DFT results

1. bare Ru(0001) versus methylated amorphous SiO2 (a model of SiOCH), with 2.8 Si-CH3 and 1.4 OH per nm², initial uptake of RuO4 after the inhibitor butylphosphonic acid (100 Pa; a full layer wherever it stays), precursor at 10 Pa: transition-state theory on optB88-vdW//r²SCAN+rVV10 (no better than guessing on published processes) (remark: r2SCAN+rVV10 missed its lab check on sticking probabilities; first steps on ideal surfaces, not a film's selectivity; one patch of a glass that a learned potential made; the slab may have a lower form; this approach missed its lab check on selectivity; uptake on Ru(0001) may be too low; uptake on SiOCH may be too low) log10(R_Ru(0001)/R_SiOCH) for uptake at 250 °C 1.3